Calculated properties

crystal & case & method & remark & d_min(Hf-O) at the Hf solute [Å] & Bader charge of the hafnium solute [e] & V_Voronoi of the Hf solute [Å^3] \\
\hline
Hf segregant at the Al-terminated Mo(110)/α-Al2O3(0001) coincidence interface & most stable site, one solute atom per 0.77 nm², matched at 11:4 surface cells, rotated by 7.1°, Al2O3 strained by 2.4% and -3.9% & DFT (r2SCAN) & an idealized interface, with no sites tried inside the Al2O3 & 1.96 & 2.05 & 14.0 \\